Calculated properties

According to DFT (PBEsol), SrMg6In2 (P4/mmm) has a frequency of the lowest Γ-point optical mode (negative values denote imaginary frequencies) of 61.32 cm⁻¹.
At the HSEsol level, TiZn2Si (P4/mmm) (+2% biaxial strain in the (001) plane, other dimensions held) shows a frequency of the lowest Γ-point optical mode (negative values denote imaginary frequencies) of 153.4 cm⁻¹.